Within r2SCAN+rVV10, the reaction Ga-O + H2 → Ga-H + H-O of one molecule with one Ga-O bond in amorphous InGaZnO4 (at one 2.11 Å bond picked as typical, with the attacked Ga bonded to 5 O, and the leaving O to 1 Zn, 2 In and 1 Ga at angles of 98°, 110° and 139° to the bond, with the molecule beside it, before it reacts) (remark: a learned potential made the glass) is found to have a r(Ga_attacked–O_leaving) of 2.10 Å, a distance of the molecule's attacking hydrogen atom from the attacked gallium atom of 3.48 Å, a distance between the attacking H of the molecule and the transferred H of 0.75 Å and a leaving O–transferred H separation of 5.36 Å.